stannite-type Cu₂CdGeTe₄(110)/orthorhombic ScAlN₂(110) [wurtzite (10-10)] interface by r2SCAN+rVV10 with HSE06 band edges => barrier height for holes going from Cu₂CdGeTe₄ to ScAlN₂ 1.15 eV, barrier height for electrons going from ScAlN₂ to Cu₂CdGeTe₄ -2.53 eV
tetragonal AlGaAs₂(100) [zincblende (110)]/hexagonal Si₃N₄(101̄0) interface by r2SCAN+rVV10 with HSE06 band edges => barrier height for holes going from AlGaAs₂ to Si₃N₄ 0.86 eV, barrier height for electrons going from Si₃N₄ to AlGaAs₂ -3.18 eV
tetragonal PrSF(001)/tetragonal AlInAs₂(100) [zincblende (110)] interface by r2SCAN+rVV10 with HSE06 band edges (remark: 4f levels left out) => barrier height for holes going from PrSF to AlInAs₂ -2.14 eV, barrier height for electrons going from AlInAs₂ to PrSF -1.47 eV
Cmc21 Mg2PN3(100) on R3m GeTe(11-20) by r2SCAN+rVV10 with HSE06 band edges => barrier height for holes going from Mg₂PN₃ to GeTe -1.25 eV, barrier height for electrons going from GeTe to Mg₂PN₃ 3.20 eV
orthorhombic Bi₂O₂S(110)/rhombohedral Ba₃Nb₂O₈(011̄2) interface by r2SCAN+rVV10 with HSE06 band edges => barrier height for holes going from Bi₂O₂S to Ba₃Nb₂O₈ 2.22 eV
C54 RuAl₂(111)/half-Heusler YPtSb(110) interface by r2SCAN+rVV10 with HSE06 band edges => barrier height for holes going from RuAl₂ to YPtSb 0.10 eV, barrier height for electrons going from YPtSb to RuAl₂ 0.06 eV
rhombohedral BaSiF₆(112̄0)/trigonal CaMg₂Sb₂(0001) interface by r2SCAN+rVV10 with HSE06 band edges => barrier height for holes going from BaSiF₆ to CaMg₂Sb₂ -7.31 eV, barrier height for electrons going from CaMg₂Sb₂ to BaSiF₆ 1.83 eV
Amm2 BaTiO3(100) on P63/mmc K3P(0001) by r2SCAN+rVV10 with HSE06 band edges => barrier height for holes going from BaTiO₃ to K₃P -3.08 eV, barrier height for electrons going from K₃P to BaTiO₃ -0.44 eV